Calculated properties

## TaNb3Ru4Sb4 [P-43m]
hybrid DFT (HSE06) results
remark: doubtful: it includes the strain energy of another functional's geometry
TaRuSb–NbRuSb mixing energy (F-43m endmembers as reference): -1.034 meV atom⁻¹